DFT results

Crystal & Space group & Case & Theory & Cell parameter a [angstrom] & Length of lattice vector c [angstrom] & Density ρ [g/cc] & Mean nearest-neighbour distance [angstrom] & d_min(In–first shell) [angstrom] & d_max from In to its first coordination shell [angstrom] \\
\hline
In6P3AsSb2 & P3m1, trigonal & -1.5% uniaxial strain along [1-100] & r2SCAN meta-GGA & 4.307 & 21.46 & 5.243 & 2.608 & 2.550 & 2.829 \\